Simulation summary

revPBE run on Hf4S7Se [P3m1], -2.25% biaxial strain in the (0001) plane finished: direction-averaged hole mass m_h (harmonic mean) = 0.322 m₀
PBE+D3(BJ) run on Bi3As5O12 [No. 1] (remark: doubtful) finished: direction-averaged hole mass m_h (harmonic mean) = 3.229 m₀
GLLB-SC run on ScNbO4 [No. 115], pressure: 8 GPa finished: direction-averaged hole mass m_h (harmonic mean) = 1.550 m₀
GLLB-SC run on NaTaO3 [No. 148] (remark: doubtful) finished: direction-averaged hole mass m_h (harmonic mean) = 3.220 m₀